{"formula": "SrCrRuP2", "sg": "I-4m2", "xc": "DFT (r2SCAN)", "field gradient Vzz (P) [×10²¹ V/m²]": -2.20, "field gradient's asymmetry (P)": 0.11}